Computed values

1. Sc3AlO6 (R-3), (21-34) slab: DFT (r2SCAN) semilocal ionisation potential IP = E_vac − EV 6.29 eV, electron affinity Eea calculated with a semilocal XC functional 1.31 eV
2. ZrTeO5 (P21/c): DFT (r2SCAN) B0 123 GPa
3. YIn3Se6 (R3): DFT (r2SCAN) computed electronic band gap 0.81 eV
4. Tl2TiO3 (Pnma): r2SCAN+rVV10 heat of formation -2.09 eV per atom
5. CNS2F5 (P-1), (101) slab: r2SCAN+rVV10 specific surface energy 0.10 J m-2
6. CdHfO3·H2O (Amm2): r2SCAN+rVV10 heat of formation -2.11 eV per atom
7. CsBa4LaSi6 (Pmmn): r2SCAN+rVV10 surface energy for the energetically favored orientation and termination 0.15 J m-2
8. Mg5InAl9Te20 (I-4): hybrid DFT (HSE06) computed electronic band gap 2.78 eV